FeCoB (Ima2, No. 46)
functional: PBEsol
unit cell dimension a: 4.161 Å
lattice constant b: 4.993 Å
c-axis length: 4.985 Å
density: 8.056 g/cm3
average nearest-neighbor distance: 2.111 Å
closest atom–atom distance: 2.080 Å